First-principles data

SrMgCdH6 (space group P312) was studied in r2SCAN meta-GGA (remark: doubtful: the cell and its end members may not have kept one structure), where its E_mix (ref. SrMg2H6 and SrCd2H6, both P-31m) equals -1.540 meV per atom.